formula  system  functional  result
gas-phase ligand-exchange reaction SnH<sub>2</sub>(CH<sub>3</sub>)<sub>2</sub> + BH<sub>3</sub> → SnH<sub>3</sub>(CH<sub>3</sub>) + BH<sub>2</sub>CH<sub>3</sub>  -  ωB97X-D3(BJ)  S(TS) − S(separated reactants) at 298 K and 1 bar on the singlet spin surface -145.3 J/(mol K); zero-point energy of the singlet transition state relative to the separated reactants 13.6 kJ mol⁻¹
[Mn(C<sub>2</sub>HO<sub>4</sub>)(H<sub>2</sub>O)<sub>4</sub>]⁺ in aqueous solution  octahedral, sextet, ligand bound by 2 carboxyl O, protonated at carboxyl O; ligand, in any protonation state: oxalate  B3LYP-D4/C-PCM with 12 explicit outer waters  average Mn–O bond distance for coordinated carboxy groups 2.284 Å; average Mn–OH₂ bond length 2.191 Å; no. of H-bonds donated to outer H₂O 8; number of H-bonds accepted from outer-shell waters 3